Calculated properties

crystal & space group & system & theory & remark & work function [eV] \\
\hline
Zn3Zr2Hf(110) surface & P4/mmm & 4.6 Å thick layer & SOGGA & doubtful: the cell's symmetry or starting geometry may have kept it from a lower structure & 4.14 \\
Cu5Pd4(110) surface & I4/mmm & 11.3 Å thick layer & SOGGA & - & 4.84 \\
Ti2Ge(101) surface & P4/nmm & 9.7 Å thick layer & r2SCAN+SOC & - & 3.05 \\
CoTi(100) surface & Pnma & 13.0 Å thick layer & r²SCAN & - & 3.38 \\
W5Mo3 & P4/mmm & (110) surface, 8.9 Å film & HSE & - & 4.87 \\
Ca3Mg4Y2 & - & (0001) film, about 10 Å thick (on the ordered crystal's own axes), with Sr for the outermost Ca & HSE & doubtful: this k-mesh is coarse for a metal & 2.22 \\
Al6GaAg2(100) surface & C2/m & 8.5 Å thick layer & HSE & - & 4.07 \\
VTiAs(100) surface & P4/nmm & 5.3 Å thick layer & r2SCAN+D3(BJ)+SOC & - & 4.08 \\